compound & symmetry & system & method & remark & result \\
\hline
HfPt2Se6 & P-3m1 & at 8 GPa & LDA (VWN) & - & density of electronic states g(E) within roughly 0.2 eV on either side of the Fermi level 0.161 states/eV per atom \\
Pb2SnS3 & Immm, #71 & +1.5% equibiaxial strain in (010) & HSE06 hybrid DFT & - & longest Pb–X distance (X = first-shell neighbor) 3.046 Å; strain perpendicular to the (010) plane -0.374 % \\
SnGeO4 & Cmmm & - & DFT (PBEsol) & - & calculated direct gap Eg,dir 0.919 eV \\
ZnAlAsS & R3m, #160 & - & MACE-MPA-0 (machine-learned potential) & without LO-TO splitting & maximum zone-center phonon frequency (no LO-TO splitting) 381 cm^-1 \\